With PET-OMat-S (machine-learned potential), we obtain for orthorhombic Co12TiTa3 [Immm] a cell volume per atom of 12 Å^3/atom.

With r2SCAN meta-GGA, we obtain for orthorhombic Co5Mo3 [Cmmm] a cell volume per atom of 12 Å^3/atom.

With PET-OMat-S (machine-learned potential), we obtain for hexagonal Zn6Nb2Ti [P6/mmm] a cell volume per atom of 16 Å^3/atom.

Calculations on orthorhombic CoNbAs [Pnma] with PET-MAD-S 1.6 (machine-learned potential) yield a cell volume per atom of 14 Å^3/atom.

Calculations on tetragonal Al4Ni5Zr [P4/mmm] with r2SCAN meta-GGA yield a cell volume per atom of 13 Å^3/atom.

With DFT (PBEsol), we obtain for Au4In [I4/m] a cell volume per atom of 18 Å^3/atom.

With r2SCAN+D3(BJ), we obtain for monoclinic ScSb3Se4Te2 [Pm] a cell volume per atom of 28 Å^3/atom.

Calculations on SnHfSe3 [P21/m] with optB88-vdW yield a cell volume per atom of 28 Å^3/atom.

With DFT (PBEsol), we obtain for Cd2HgSSeTe [C2] (remark: doubtful: it relaxed to a cell whose proportions differ from the given one's by over 8%) a cell volume per atom of 29 Å^3/atom.

Calculations on monoclinic Nb9Zr2 [C2/m] with MACE-MPA-0 (machine-learned potential) yield a cell volume per atom of 19 Å^3/atom.

Calculations on trigonal AlBNSb [P3m1] with vdW-DF3-opt2 yield a cell volume per atom of 15 Å^3/atom.

Calculations on β-CdAg2I4 [I-42m] with HSE06 hybrid DFT yield a cell volume per atom of 40 Å^3/atom.